Within r2SCAN+rVV10, the Pt interstitial (Pt_i) in Bi3SbTe6 (space group R-3m) (chemically ordered alloy) is found to have a distance from the Pt atom to its nearest neighbour, Sb (charge 0) of 2.57 Å.